Within r²SCAN+rVV10, Zr0.46Hf0.31Ta0.23Ox glass (remark: a learned potential made the glass) is found to have a minimum thermal conductivity κ_min at room temperature from the Cahill model of 0.94 W/m·K, a Cahill-Pohl lower limit to the thermal conductivity at high T of 1.1 W/m·K, a longitudinal sound velocity v_l of 4.99 km s⁻¹ and a v_T of 2.61 km s⁻¹.